DFT results

bond cleavage in adsorbed MoCl2 yielding MoCl* + Cl* on the Mo/Si termination of tetragonal MoSi2(110)
functional: r2SCAN+rVV10//rev-vdW-DF2
remark: the same calculation in rev-vdW-DF2 missed its lab check
activation barrier from the adsorbed reactant: 1.15 eV

vapor-phase H2O addition to MoO2Br2 producing MoO(OH)2Br2
functional: transition-state theory with Eckart tunneling on ωB97M-V//ωB97X-D3(BJ)
remark: not checked against measurements; may be far slower at low pressure
log10 of the reaction probability per collision (100 °C, high-pressure limit): -15.2
log10 of the reaction probability per collision (200 °C, high-pressure limit): -13.1
log10 of the reaction probability per collision (300 °C, high-pressure limit): -11.6
log10 of the reaction probability per collision (400 °C, high-pressure limit): -10.6

tetragonal Hf0.5Zr0.5O2 (P42/nmc) with cation sites 3.12% occupied by Si and O sites 3.12% vacant, uncompensated, fully relaxed Zr16Hf15SiO62 supercell, one special quasi-random structure
functional: r2SCAN
remark: not checked against measurements; the tetragonal cell is distorted, and is tetragonal only on average
mean optical permittivity: 5.27

tausonite (strontium titanate), H_i
functional: HSE06 + a hydrogenic model with r2SCAN's band mass
remark: a lower state may be missing; the host's gap is unsure
transition level above valence band (+1/0): 3.33 eV
transition level below conduction band (+1/0): 0.00 eV

(221)/[1-10] symmetric tilt GB of rutile SnO2
functional: PBEsol
remark: from thin grains and few k-points, so it can be tenths of an eV off; the two grains' band edges are offset, which narrows the gap
highest occupied level relative to the bulk valence band maximum: 0.19 eV
lowest empty level relative to the bulk conduction band minimum: -0.06 eV

GaP (gallium phosphide), Cr_Ga
functional: r2SCAN with HSE06 band edges
remark: less sure for a partly filled d or f shell; this method missed its lab check
transition level above valence band (+1/0): 0.48 eV
transition level below conduction band (+1/0): 1.78 eV
transition level above valence band (0/-1): 1.21 eV
transition level below conduction band (0/-1): 1.05 eV
measured: GaP (F-43m): defect level above the valence band 0.5 eV (for Cr, donor (0/+), substitutional on cation site), defect level above the valence band 1.12 eV (for Cr, acceptor (-/0), substitutional on cation site); GaP (zincblende, F-43m): defect level below the conduction band 1.2 eV (for Cr, deep acceptor)

the (10-11)[1-210] symmetric tilt grain boundary in hcp Ru
functional: PBEsol
remark: not checked against measurements
work of separation: 6.10 J/m²

amorphous InGaZnO4, O atom (of those within 4 Å) whose 1s level changes most at an O vacancy (charge 0)
functional: HSE06 ΔSCF on r2SCAN geometries
remark: not checked against measurements; a learned potential made the glass; some sites may ionize in a larger cell; some sites include a lasting rearrangement of the glass
core-level O 1s binding-energy shift (relative to its element's mean in the defect-free film, mean over the 6 sites where it's bonded to 2 In and 1 Ga): -0.40 eV
core-level O 1s binding-energy shift (relative to its element's mean in the defect-free film, mean over the 8 sites where it's bonded to 2 In, 1 Ga and 1 Zn): 0.24 eV
core-level O 1s binding-energy shift (relative to its element's mean in the defect-free film, mean over the 3 sites where it's bonded to 2 In and 2 Zn): -0.57 eV
core-level O 1s binding-energy shift (relative to its element's mean in the defect-free film, mean over the 3 sites where it's bonded to 3 In and 1 Ga): -0.37 eV
core-level O 1s binding-energy shift (relative to its element's mean in the defect-free film, mean over the 4 sites where it's bonded to 1 In and 2 Ga): -0.13 eV
core-level O 1s binding-energy shift (relative to its element's mean in the defect-free film, mean over the 7 sites where it's bonded to 1 In, 1 Ga and 1 Zn): -0.08 eV

Si0.5Ge0.5(100)-(2×1), with one H on each dimer atom, reaction Ge-H* + SiMe3(NMe2) → Ge-SiMe3* + HNMe2 (SiMe3(NMe2) = (dimethylamino)trimethylsilane), 1.22 nm² cell, gas at 10 Pa
functional: transition-state theory on optB88-vdW//r2SCAN+rVV10
remark: not checked against measurements; one random arrangement of the alloy
log10 of the rate constant of desorption of the gaseous product in s⁻¹ (250 °C): 12.6

Nb4N3 (I4/mmm), Cu_i migration
functional: r2SCAN
Bader charge of Cu (at the transition state): -0.79 e
magnetic moment of Cu (at the transition state): 0.0 μB
relaxation volume (at the transition state): 14.9 Å³
shortest Cu-Nb distance (at the transition state): 2.17 Å
shortest Cu-N distance (at the transition state): 2.72 Å

aqueous conversion of [Hg(C3H4N2)(OH)(H2O)]⁺ (T-shaped, singlet, ligand bound by 1 ring N, protonated at ring N) to [Hg(C3H4N2)(OH)]⁺ (linear, singlet, ligand bound by 1 ring N, protonated at ring N), balanced by liquid water; ligand, in any protonation state: pyrazole
functional: LC-ωPBE-D3(BJ)/SMD//B3LYP-D4 with no outer waters
remark: not checked against measurements
standard Gibbs energy change at 25 °C: -7.0 kJ/mol

gas-phase dissociation InEt⁻ → In + C2H5⁻
functional: ωB97M-V//ωB97X-D3(BJ)
remark: not checked against measurements; more diffuse functions might bind the anion more
dissociation energy at 0 K: 2.34 eV